Calculations on a neutral Co-on-Ru antisite (site 2 of 3) in Ca2Ru3CoGe4 (space group P-4m2) (30-atom cell, from the pure elements) with PBEsol yield a defect formation energy of -0.1 eV.
Calculations on a thin (100)-oriented layer of Hf2Te (thickness of about 8 Å, with substitution of the outermost Hf by Ti) with HISS yield a maximum local spin moment of 1.147 μ_B.
Calculations on WRuNi2 (space group I4/mmm) with PBEsol (remark: without LO-TO splitting) yield an ω_max(Γ) of 245 cm-1.
With r2SCAN, we obtain for tetragonal Al5Cu4Ni (space group P4/mmm) a DOS within ~0.2 eV of E_F of 0.209 states/eV per atom.
With PET-OMat-S (machine-learned potential), we obtain for the (110) facet of cubic WVNb2 (space group Fm-3m) (4.5 Å thick layer) an E_surf of 2.3 J/m².
With r2SCAN, we obtain for the (100) facet of tetragonal PtIrYSi2 (space group P4/nmm) (10.2 Å thick layer) a mean NN distance of 2.520 Å, a film thickness t from the outermost nuclear positions of 8.514 Å and a shortest interatomic distance of 2.328 Å.
With optB88-vdW, we obtain for orthorhombic PdIrLaSb2 (space group Cmme) (remark: doubtful: the k-mesh, or the interpolation on it, may be too coarse) a DOS within ~0.4 eV of E_F of 0.444 states/eV per atom.
With r2SCAN, we obtain for a thin (100)-oriented layer of Al2Ti2Hf (around 7 Å in thickness, indices relative to the ordered structure's axes) a DOS within ~0.2 eV of E_F of 1.054 states/eV per atom.
Calculations on the (100) facet of tetragonal W5Nb4 (space group I4/mmm) (9.6 Å thick layer) with LDA (remark: doubtful: it includes the strain energy of another functional's geometry) yield an E_surf of 4.1 J/m².
With r²SCAN+rVV10, we obtain for Ba6PtNi (space group P-31c) a calculated bandgap energy of 0.0 eV.
With PBEsol, we obtain for Zr substituting for La in cubic AlZnYLa (space group F-43m) (1/8 substitution) a DOS within ~0.4 eV of E_F of 0.751 states/eV per atom.
With rVV10, we obtain for a sheet of TaSn3SSe7 (space group Pm) (1 layer) a cleaving energy of 0.4 J/m².
With PBEsol, we obtain for a neutral Cu-site vacancy in cubic Cu4RhNb (space group F-43m) (24-atom simulation cell) a DOS within ~0.4 eV of E_F of 0.443 states/eV per atom.
With r²SCAN+SOC, we obtain for Cr2Pd4AgAu (space group I4/mmm) a DOS within ~0.4 eV of E_F of 0.766 states/eV per atom, a maximum local spin moment of 3.659 μ_B and a largest orbital moment magnitude on any atom of 0.021 μ_B.
With HSE06, we obtain for the (001) facet of tetragonal AlP (space group P42/mnm) (7.8 Å thick layer) a mean NN distance of 2.311 Å, a film thickness t from the outermost nuclear positions of 6.154 Å and a shortest interatomic distance of 2.302 Å.
With PBEsol, we obtain for the (11-20) facet of rhombohedral InZr6C (space group R-3) (8.5 Å thick layer) an electron work function of 3.5 eV.
With PBEsol, we obtain for trigonal Hg3Cd3SeTe5 (space group P3m1) an elastic modulus C33 of 72.57 GPa, an elastic modulus C44 of 11.17 GPa and a Poisson's ratio ν_H in the Hill approximation of 0.359.
With HSEsol, we obtain for a thin (001)-oriented layer of Sn7Au2Ni4 (around 8 Å in thickness, indices relative to the ordered structure's axes) an electron work function of 4.9 eV.
Calculations on SrSn2Te3 (space group C2/m) with HISS yield a calculated minimum direct band gap of 1.183 eV.
Calculations on Ta substituting for Sc in tetragonal Cu4Ni2Sc (space group I4/mmm) (1/4 substitution) with r2SCAN yield a DOS within ~0.4 eV of E_F of 0.667 states/eV per atom.
With r2SCAN, we obtain for hexagonal AgAu3 (space group P-6m2) a calculated bandgap energy of 0.0 eV.
Calculations on monoclinic Pt2Pd3Mn (space group C2) with HSE06 (remark: not the ground state) yield a calculated bandgap energy of 0.0 eV.
With HISS, we obtain for tetragonal CoCaSb2 (space group P4/nmm) a calculated bandgap energy of 0.0 eV.
With HSE06, we obtain for the (010) surface of Ru3NiAl6 (space group Amm2) (6.5 Å film) a calculated bandgap energy of 0.0 eV.
Calculations on the (010) surface of La6Ru2Zn (space group C2/m) (10.5 Å film) with PBEsol yield a calculated bandgap energy of 0.0 eV.
Calculations on neutral Mo on the Ta site (site 3 of 4) in monoclinic Mo2NbTa4C7 (space group Cm) (42-atom simulation cell) with r²SCAN+SOC yield a DOS within ~0.4 eV of E_F of 0.353 states/eV per atom.
Calculations on orthorhombic Ir2Ru3Sc6 (space group Immm) with r²SCAN+SOC yield a DOS within ~0.4 eV of E_F of 0.551 states/eV per atom and an excess enthalpy over a mechanical mixture of Immm Sc6Ir5 and Immm Sc6Ru5 of 5.630 meV/atom.
Calculations on Pt substituting for Pd in tetragonal Cu9Pd2Rh (space group P4/mmm) (1/8 substitution) with r²SCAN+D3(BJ)-ATM yield a substitution energy of -0.2 eV.
With AM05, we obtain for neutral Nb on the K site in orthorhombic NbKO3 (space group Amm2) (30-atom simulation cell) a calculated largest gap near E_F of 1.557 eV and a calculated HOMO-LUMO gap of 0.000 eV.
With HSE06, we obtain for the (100) facet of orthorhombic InCuTe2 (space group Pmn21) (6.6 Å thick layer) (remark: doubtful: it includes the strain energy of another functional's geometry) an E_surf of 0.3 J/m².
Calculations on orthorhombic TiRbKBrCl5 (space group Imm2) with PET-OMat-S (machine-learned potential) yield a maximum zone-centre vibrational frequency of the computational cell of 319.8 cm-1.
With TPSSh, we obtain for KNaCdSnS4 (space group C2) a calculated bandgap energy of 2.9 eV.